Computed values

## PdMg$_3$ (space group No. 185), r2SCAN-relaxed structure
DFT-HSE06 results
resistivity–mean free path product for transport along a, constant-λ approximation: 12.8 ×10⁻¹⁶ Ω m²
ρλ along the c axis at constant λ: 11.2 ×10⁻¹⁶ Ω m²
product of bulk resistivity and electron mean free path ρ$_{0λ}$ (constant λ, conductivity averaged over directions): 12.2 ×10⁻¹⁶ Ω m²

## H-precovered 4H-SiC(0001) surface with bilayer steps, bare only where the reaction needs open sites, reaction SiH2(g) + CH3* → CH2(SiH3)* (insertion in a surface bond) at a surface C atom at a step's edge, adjacent C-H group, surface supercell of 2.62 nm²
HSE06-D3(BJ)//r²SCAN+rVV10 results
remark: not checked against measurements; a structure isn't fully relaxed
energy of adsorption before reaction, with negative values for bound states: -0.91 eV
overall reaction energy, from the separated reactants to the product: -2.46 eV

## amorphous mixed oxide of indium, gallium and zinc in the atomic proportions 2:1:1, In atom (neighbours O at 2.06, 2.13, 2.19, 2.26 and 2.34 Å; nearest metal In at 3.04 Å; 2.49 Å from the defect) at an O vacancy (charge +1; the missing O was bonded to 4 In; nearest metals In at 1.9 Å, In at 2.3 Å, In at 2.5 Å, In at 2.7 Å and In at 3.6 Å)
LAK on r²SCAN geometries results
remark: a learned potential made the glass; this form is never the stable one in HSE06
s-orbital spin population in the atom's PAW sphere: 0.004 electrons
p component of the local spin magnetization in the PAW sphere: 0.004 electrons
atomic d spin population ρ$_d$ within the PAW radius: 0.003 electrons

## clean α-Al$_2$O$_3$(0001) surface, surface Al atom (bonded to 3 O, and to Cl of the adsorbate; 0.7 Å above the adsorbate-free surface's top heavy atom) beside intact adsorbed MoOCl4, adsorption density 0.73 nm⁻²
r²SCAN on r²SCAN+rVV10 geometries results
remark: partly dissociated, with a bond stretched by over 18%; a bond of the surface opens
ground-state Bader charge of Al: 2.47 e
Bader charge on Al in the core-hole state, including the charge of the hole: 2.88 e

## InP (F-43m) with Sn on 1.56% of the In sites (3.1×10²⁰ cm⁻³), periodic array of neutral dopants, at the undoped r2SCAN+rVV10 lattice, no spin-orbit coupling
LAK on r²SCAN geometries results
remark: the same calculation in HSE06 missed its lab check
Burstein–Moss shift of the undoped host at the same electron concentration in the rigid-band approximation: 0.810 eV
Drude effective mass of the dopant-free host with as many conduction electrons, modelled with rigid bands: 0.280 m_e
bare plasma frequency ω$_p$ of the pristine host under rigid-band n-type doping to the same carrier density: 1.23 eV

## Ir2Al9 (space group P21/c), r2SCAN structure, axes a < b < c
LAK results
average carrier speed at the Fermi level: 5.98 ×10⁵ m/s

## Ru monomer at a triangular-microfacet B step of Ru(0001) with every third edge atom replaced by Ti
transition-state theory on r²SCAN+rVV10 with PBEsol's prefactor results
remark: this method missed its lab check on barriers; the adatom is metastable, as it's lower once it enters or rearranges the surface; the program warned about an electronic state; functionals disagree on its spin; the slab's magnetism may be an artefact; the added element's arrangement is assumed
downhill hop rate across the step edge, per path, 25 °C: 7.6e-05 s⁻¹
downhill hop rate across the step edge, per path, 100 °C: 0.16 s⁻¹
downhill hop rate across the step edge, per path, 250 °C: 960 s⁻¹
downhill hop rate across the step edge, per path, 400 °C: 120000 s⁻¹

## one In atom on suspended single-layer 1T-TiS$_2$ with a closest-spaced pair of V_S, one per face
r²SCAN+rVV10 results
remark: this method missed its lab check; includes a lasting relaxation of the sheet; the empty opening is metastable; a site away from the opening is lower
binding energy at the global-minimum site with respect to the free atom, positive if bound: 3.04 eV
energy relative to bulk In at its deepest site: -0.39 eV
ΔE at the most stable site, relative to an adatom on the defect-free sheet: -0.07 eV

## amorphous In-Ga-Zn oxide (In:Ga:Zn = 1:3:2), O atom (bonded to 1 In and 2 Ga; 2.75 Å from the defect) at an O vacancy holding two H (charge 0; as two H on metals; the missing O was bonded to 2 Ga and 1 Zn; nearest metals Ga at 1.7 Å, Zn at 2.0 Å, Ga at 2.0 Å, Ga at 3.1 Å and In at 3.4 Å)
LAK on r²SCAN geometries results
remark: such values missed their lab check; a learned potential made the glass
nuclear quadrupole coupling constant C_Q of ¹⁷O: 4.82 MHz

## dissociative ionization of gaseous CH$_2$F into CH$_2$ + F⁺ + 2 e⁻ by electron impact
B2GP-PLYP-D3(BJ)//ωB97X-D3(BJ) results
remark: not checked against measurements
thermodynamic threshold energy at 0 K: 22.45 eV

## the gas-phase dissociative electron attachment e⁻ + InF2(NH2) → InF(NH2)⁻ + F
B2GP-PLYP-D3(BJ)//ωB97X-D3(BJ) results
remark: not checked against measurements
thermodynamic threshold energy at 0 K: 2.16 eV

## first transition state in the aqueous cleavage of the Si-O bond of SiF3-OB(OH)2 (a cluster model of borosilicate glass) by HF with H3O⁺, 3 further explicit waters, etchant at 1 mol/L, its parts already together, associative path; at this point: Si-F forms and H transfer
B3LYP-D4/C-PCM results
r(Si–O_leaving): 1.603 Å
imag. freq. (abs. value): 92 cm-1
bond-forming Si–F distance: 2.352 Å
angle between the incoming and leaving groups at the reaction center: 81 deg

## anion dissociation (CF$_3$CO⁻ → CF$_3$C + O⁻, gas phase), parent molecule: trifluoroacetyl radical
ωB97M-V//ωB97X-D3(BJ) results
remark: not checked against measurements
0 K dissociation energy: 8.19 eV

## non-crystalline In-Ga oxide of metal composition In:Ga = 1:1, O atom (neighbours In at 2.00 Å (which has 4 O), In at 2.04 Å (5 O)), undefected host, quenched structure no. 4, broadening width 1 eV, energies corrected to reproduce the experimental peak in ZnO
LAK with a full core hole on r²SCAN geometries results
remark: not checked against measurements; a learned potential made the glass
cross section at the 1st of 5 maxima in the O K-edge NEXAFS spectrum: 0.75 Mb
X-ray absorption cross-section σ at the 2nd of 5 O K-edge peaks: 0.66 Mb
σ$_{abs}$ at the 3rd of 5 O K-edge peaks: 0.62 Mb
σ$_{peak}$ (O K-edge, peak 4 of 5): 0.46 Mb
σ$_{peak}$ (O K-edge, peak 5 of 5): 0.50 Mb

## wurtzite ZnO with Mg on 8.33% of the cation sites, stress-free, one quasi-random Zn44Mg4O48 cell
r²SCAN+rVV10 results
mass density: 5.529 g/cm³
effective polar phonon frequency perpendicular to c: 414 cm-1
effective polar phonon frequency parallel to c: 389 cm-1

## ZnGaInO$_4$ (space group No. 10), Al$_{\mathrm{Ga}}$–Zn$_{\mathrm{Ga}}$, Ga and Zn ordered in rows, charge 0, spin 1/2, about Cs symmetry, nucleus: Zn with 4 O at 1.94 to 1.99 Å, part of the defect, 2.54 Å from the atom with the most spin
PBEsol on HSE06 geometries results
C$_Q$(⁶⁷Zn): 8.50 MHz
net unpaired spin inside the atomic Voronoi polyhedron: 0.031 electrons

## BBr$_3$* → BBr$_2$* + Br* on Mo(110)
harmonic transition-state theory on r²SCAN+rVV10//rev-vdW-DF2 results
remark: the same calculation in rev-vdW-DF2 missed its lab check on barriers; the saddle is mainly another motion than the bond's breaking; a reactant or product has no intact minimum
base-10 logarithm of the forward reaction rate constant in s⁻¹ at 200 °C: 11.8
base-10 logarithm of the forward reaction rate constant in s⁻¹ at 300 °C: 11.9
base-10 logarithm of the forward reaction rate constant in s⁻¹ at 400 °C: 12.0
log10 of the reactive uptake coefficient per gas-surface collision at T = 300 °C: 0.0

## sellaite (MgF$_2$), S$_{\mathrm{F}}$
DD-RSH-CAM results
remark: a charge may not be stable; the carriers may be the host's own; the host's gap may be too wide; this method missed its lab check
(4+/3+) charge transition level above the VBM: 3.72 eV
(4+/3+) charge transition level below the CBM: 10.49 eV

## GaN(10$\bar{1}$0) with adsorbed NH$_2$ (one per top Ga) and H (one per top N), reaction N-H* + Hf(NMe2)4 → N-Hf(NMe2)3* + HNMe2 (first ligand exchange), 0.99 nm² surface cell
ωB97M-V//r²SCAN+rVV10 results
remark: not checked against measurements
energy of adsorption before reaction, with negative values for bound states: -1.29 eV
overall reaction energy, from separated reactants to separated products: -0.96 eV
reaction energy ΔE, separated reactants → separated products, at the most favorable site found: -1.04 eV
product-complex energy relative to the separated reactants (products adsorbed, not yet desorbed): -1.32 eV
energy needed to release the adsorbed product into the gas phase: 0.36 eV

## BHFCl → BHF + Cl (gas phase)
CCSD(T)//ωB97X-D3(BJ) results
remark: not checked against measurements
dissociation energy at 0 K: 5.28 eV

## a Si dangling bond (backed by three O) near the interface of SiO2 on Si(001) (model 3), 3.6 Å into the amorphous SiO2 from interface 2, total charge 0, reaction: Si• + NH3 → Si-NH2 + H
DFT-r2SCAN results
remark: one path at one site in one model; the bonds that change differ from those named; the products have a lower arrangement; only H's modes are counted; not checked against measurements
ZPE correction to the forward barrier (H): -0.294 eV
ZPE correction to the forward barrier (D): -0.208 eV
ΔE$_{ZPE}$,rev (H): 0.010 eV
change in reverse barrier height due to zero-point energy, D case: 0.007 eV
change in reaction energy due to zero-point energy, for hydrogen: -0.304 eV
ΔE$_{ZPE}$ (reaction, D): -0.215 eV

## AlMo$_3$ (space group No. 223), random distribution of Mo on the Al sublattice, Al-site fraction 25%, overall site fraction 6.2/100, no phonons, direction-averaged
PBEsol + Kubo-Greenwood results
remark: not checked against measurements
ρ$_0$: 90.9 micro-ohm cm
residual electrical resistivity normalized by defect concentration: 15 μΩ cm per % of sites

## Al single atom on pristine 1T-phase PtS$_2$ monolayer, free-standing, adsorption site, 48-atom periodic sheet
HSE06+rVV10 on r²SCAN+rVV10 geometries results
highest occupied molecular orbital (HOMO) energy with respect to the vacuum on the atom's side of the sheet: -5.01 eV
E$_{LUMO}$ − E$_{vac}$ (atom side): -4.30 eV

## free pair of neutral calcium and lanthanum atoms, lowest-lying state found, measured from the free-atom dissociation limit
scalar-relativistic LDA results
remark: not checked against measurements
interaction energy at a separation of 2 Å: 2.819 eV
interaction energy at a separation of 2.2 Å: 0.637 eV
interaction energy at a separation of 2.4 Å: -0.250 eV
interaction energy at a separation of 2.6 Å: -0.764 eV
interaction energy at a separation of 2.8 Å: -1.004 eV